Computed values

| Formula | Case | Functional | Remark | Result |
|---|---|---|---|---|
| near-interface Al_In plus H in an a-HfO2/a-In2O3 stack | 6.7 Å deep in a-In2O3, measured from interface 1 | HSE06 | one site in one model; not checked against measurements | binding energy (positive if bound) relative to a free H atom (Fermi level at the VBM of amorphous In2O3) 5.52 eV; binding energy (positive if bound) relative to a free H atom (Fermi level at mid-gap of amorphous In2O3) 4.50 eV; binding energy (positive if bound) relative to a free H atom (Fermi level at the CBM of amorphous In2O3) 3.48 eV |
| amorphous In-Ga-Zn oxide (In:Ga:Zn = 1:1:4) | O atom (bonded to 1 Ga and 3 Zn; 2.83 Å from the defect) at interstitial H (charge -1; as H on metal; nearest metals Zn at 1.7 Å, Zn at 1.8 Å, Zn at 2.4 Å, Zn at 2.6 Å and Zn at 2.6 Å) | LAK on r2SCAN geometries | such values missed their lab check; a learned potential made the glass; usually not the lowest form at this charge | quadrupole coupling C_Q of ¹⁷O 2.74 MHz |
| β-Si3N4(0001) with 6.0 Cl and 6.0 NH per nm² | reaction Cl* + SiMe3(NMe2) → NMe2* + SiMe3Cl (SiMe3(NMe2) = (dimethylamino)trimethylsilane), 1.50 nm² cell | optB88-vdW//r2SCAN+rVV10 | r2SCAN+rVV10 missed its lab check on barriers; the saddle covers only part of the step | activation barrier (from the adsorbed state) 3.54 eV; transition-state energy (relative to the separated reactants) 2.97 eV |
| gas-phase dissociation ZnCpEt → ZnEt + Cp | - | r2SCAN-D4//ωB97X-D3(BJ) | not checked against measurements | bond dissociation energy at 0 K 2.88 eV |